amorphous In-Ga-Zn oxide (In:Ga:Zn = 2:3:1), O atom (bonded to 2 In and 2 Ga at 1.89 to 2.40 Å), defect-free, quenched sample 6 by HSE06 on r2SCAN geometries (remark: such values missed their lab check; a learned potential made the glass) -> ¹⁷O quadrupole coupling C_Q (eQV_zz/h) 4.33 MHz
amorphous oxide of In and Ga in the atomic ratio 3:1, O atom (bonded to 2 In and 2 Ga; 3.68 Å from the defect) at an O vacancy (charge 0; the missing O was bonded to 4 In; nearest metals In at 1.7 Å, In at 2.2 Å, In at 2.4 Å, In at 2.8 Å and In at 3.3 Å) by DFT (r2SCAN) (remark: such values missed their lab check; a learned potential made the glass; it may ionize in a larger cell) -> ¹⁷O quadrupole coupling C_Q (eQV_zz/h) -2.44 MHz, ηQ 0.16
amorphous oxide of In and Zn in the atomic ratio 2:1, O atom (bonded to 1 In and 3 Zn at 1.89 to 2.14 Å), melt-quench model no. 6, without defects by HSE06 on r2SCAN geometries (remark: such values missed their lab check; a learned potential made the glass) -> ¹⁷O quadrupole coupling C_Q (eQV_zz/h) 2.15 MHz
amorphous InGaZnO_x (In/Ga/Zn molar ratio 4/1/1), O atom (bonded to 2 In and 1 Zn; to 2 In, 1 Ga and 1 Zn without the defect; 3.16 Å from the defect) at interstitial H (charge +1; as a hydroxyl; nearest metals Ga at 2.7 Å, Ga at 2.7 Å, In at 2.8 Å, In at 2.8 Å and In at 3.0 Å) by HSE06 on r2SCAN geometries (remark: such values missed their lab check; a learned potential made the glass) -> ¹⁷O quadrupole coupling C_Q (eQV_zz/h) 4.63 MHz
amorphous In-Ga-Zn oxide (In:Ga:Zn = 1:4:1), O atom (bonded to 3 Ga and 1 Zn; 2.94 Å from the defect) at an O vacancy holding one H (charge -1; as H on metal; the missing O was bonded to 2 Ga and 1 Zn; nearest metals Ga at 1.5 Å, Ga at 1.5 Å, Zn at 2.1 Å, Zn at 3.5 Å and Zn at 3.6 Å) by HSE06 on r2SCAN geometries (remark: such values missed their lab check; a learned potential made the glass; metals trap two of the electrons, and in HSE06 such forms are almost never as stable as charge +1) -> ¹⁷O quadrupole coupling C_Q (eQV_zz/h) -2.38 MHz
amorphous In-Zn oxide (In:Zn = 1:1), O atom (bonded to 1 In and 2 Zn; 3.15 Å from the defect) at an O vacancy holding one H (charge -1; as H on metal; the missing O was bonded to 1 In and 2 Zn; nearest metals Zn at 1.8 Å, In at 2.4 Å, Zn at 2.4 Å, In at 3.4 Å and Zn at 3.7 Å) by DFT (r2SCAN) (remark: such values missed their lab check; a learned potential made the glass; it may ionize in a larger cell; metals trap two of the electrons, and in HSE06 such forms are almost never as stable as charge +1) -> ¹⁷O quadrupole coupling C_Q (eQV_zz/h) 4.48 MHz, ηQ 0.47
amorphous Ga2O3 (a-Ga2O3), O atom (bonded to 3 Ga; 2.65 Å from the defect) at interstitial H (charge -1; as H on metal; nearest metals Ga at 1.6 Å, Ga at 2.5 Å, Ga at 3.0 Å, Ga at 3.2 Å and Ga at 3.3 Å) by HSE06 on r2SCAN geometries (remark: such values missed their lab check; a learned potential made the glass; usually not the lowest form at this charge; includes a lasting rearrangement of the glass) -> ¹⁷O quadrupole coupling C_Q (eQV_zz/h) 5.08 MHz
amorphous InGaZnO_x (In/Ga/Zn molar ratio 1/1/2), O atom (bonded to 1 In and 2 Ga; 3.39 Å from the defect) at interstitial H (charge +1; as a hydroxyl; nearest metals Ga at 2.5 Å, In at 2.6 Å, In at 2.7 Å, Ga at 2.9 Å and Zn at 3.0 Å) by DFT (r2SCAN) (remark: such values missed their lab check; a learned potential made the glass) -> ¹⁷O quadrupole coupling C_Q (eQV_zz/h) 6.50 MHz, ηQ 0.50
amorphous oxide of In and Zn in the atomic ratio 5:1, O atom (bonded to 2 In and 1 Zn; 2.92 Å from the defect) at an O vacancy holding two H (charge 0; as two H on metals; the missing O was bonded to 2 In and 1 Zn; nearest metals Zn at 1.9 Å, In at 2.2 Å, In at 2.4 Å, Zn at 3.2 Å and In at 3.4 Å) by LAK on r2SCAN geometries (remark: such values missed their lab check; a learned potential made the glass; the structure isn't a minimum in HSE06; the sign means little, as η is near 1) -> ¹⁷O quadrupole coupling C_Q (eQV_zz/h) -4.04 MHz
amorphous oxide of Ga and Zn in the atomic ratio 1:5, O atom (bonded to 4 Zn at 1.95 to 2.03 Å) (the lower in coupling of 2 such), melt-quench model no. 7, without defects by HSE06 on r2SCAN geometries (remark: such values missed their lab check; a learned potential made the glass) -> ¹⁷O quadrupole coupling C_Q (eQV_zz/h) -1.73 MHz
amorphous oxide of In and Ga in the atomic ratio 1:5, O atom (bonded to 3 Ga at 1.82 to 1.96 Å), melt-quench model no. 8, without defects by DFT (r2SCAN) (remark: such values missed their lab check; a learned potential made the glass) -> ¹⁷O quadrupole coupling C_Q (eQV_zz/h) 6.19 MHz, ηQ 0.03
a-InGaZnO4 model prepared by cooling at 3 K/ps, O atom (bonded to 3 Ga; to 2 Ga and 1 Zn without the defect; 1.46 Å from the defect) at an O vacancy (charge +2; the missing O was bonded to 3 Ga; nearest metals Ga at 1.6 Å, Ga at 2.1 Å, Ga at 2.7 Å, Ga at 2.7 Å and In at 3.2 Å) by LAK on r2SCAN geometries (remark: such values missed their lab check; a learned potential made the glass; includes a lasting rearrangement of the glass) -> ¹⁷O quadrupole coupling C_Q (eQV_zz/h) 4.98 MHz
amorphous oxide of Ga and Zn in the atomic ratio 1:1, O atom (neighbours Ga at 1.87 Å (which has 5 O), Zn at 1.93 Å (4 O), Zn at 2.00 Å (3 O); 3.2 Å from the defect) at an O vacancy (charge 0; the missing O was bonded to 1 Ga and 3 Zn; nearest metals Zn at 1.6 Å, Zn at 1.6 Å, Zn at 1.9 Å, Ga at 2.2 Å and Ga at 3.2 Å) by LAK on r2SCAN geometries (remark: such values missed their lab check; a learned potential made the glass) -> ¹⁷O quadrupole coupling C_Q (eQV_zz/h) 4.48 MHz, ηQ 0.56
amorphous oxide of In and Zn in the atomic ratio 1:2, O atom (bonded to 4 Zn; 2.85 Å from the defect) at an O vacancy with one H 2.5 Å away (charge -1; as H on metal; the missing O was bonded to 1 In and 3 Zn; the metals nearest to the vacant site are In at 1.6 Å, Zn at 1.8 Å, Zn at 1.8 Å, Zn at 2.1 Å and In at 3.4 Å) by LAK on r2SCAN geometries (remark: such values missed their lab check; a learned potential made the glass; it may ionize in a larger cell; metals trap two of the electrons, and in HSE06 such forms are almost never as stable as charge +1; the sign means little, as η is near 1) -> ¹⁷O quadrupole coupling C_Q (eQV_zz/h) 1.12 MHz
amorphous In2O3, O atom (bonded to 4 In; 2.73 Å from the defect) at an O vacancy holding two H (charge 0; as two H on metals; the missing O was bonded to 4 In; nearest metals In at 2.0 Å, In at 2.2 Å, In at 2.3 Å, In at 2.4 Å and In at 3.3 Å) by HSE06 on r2SCAN geometries (remark: such values missed their lab check; a learned potential made the glass) -> ¹⁷O quadrupole coupling C_Q (eQV_zz/h) 1.36 MHz
amorphous InGaZnO_x (In/Ga/Zn molar ratio 2/1/3), O atom (bonded to 2 In, 1 Ga and 1 Zn; 3.54 Å from the defect) at interstitial H (charge -1; as a hydroxyl; nearest metals Zn at 2.5 Å, Zn at 2.6 Å, In at 2.8 Å, Ga at 3.0 Å and In at 3.2 Å) by LAK on r2SCAN geometries (remark: such values missed their lab check; a learned potential made the glass; it may ionize in a larger cell; metals trap two of the electrons, and in HSE06 such forms are almost never as stable as charge +1; includes a lasting rearrangement of the glass) -> ¹⁷O quadrupole coupling C_Q (eQV_zz/h) 2.34 MHz